Simulation summary

When Ni9PbGe2 (P-3m1) is calculated with HSE06 (remark: doubtful: it includes the strain energy of another functional's geometry), the formation energy per atom is -0.08 eV atom⁻¹.